Crystal & Case & Method & Remark & Result \\
\hline
β-ZrF4(-111) & reaction Zr* + 4 F* → Zr vacancy + ZrF4(g) at a top Zr atom (originally bonded to 6 F), 1.80 nm² cell & RPBE//r²SCAN+rVV10 & not checked against measurements & etch product desorption energy 0.52 eV \\
a-Al$_2$O$_3$ slab with 7.2 surface OH per nm² & full inhibitor layer of HCOOH (bound by HCOOH + OH* → CHO2* + H2O), 1.11 nm² supercell, coverage of 4.5 molecules/nm² & optB88-vdW//r²SCAN+rVV10 & r2SCAN+rVV10 missed its lab check on layers' densities and losses; one patch of a glass that a learned potential made; sensitive to the site; the slab has a lower form & mean energy of reaction per molecule -0.38 eV; energy change on re-adsorption of the most loosely bound inhibitor molecule -0.02 eV \\